Calculated properties

Compound	Case	Functional	Remark	Infrared intensity (per cell, summed over both in-plane directions) [km/mol]
Si (001) (2×1 phase, H-capped elsewhere)	band of the umbrella of SiH3 bonded to Ge (one mode per cell) at the reacting site after the step SiH3CH3(g) → SiH3* + CH3* (at neighbouring atoms of two dimers in one row (bare Ge and bare Ge)), lateral cell size 2.4 nm²	DFT (PBEsol)	not checked against measurements; the product may have lower forms; rough, from few k-points	140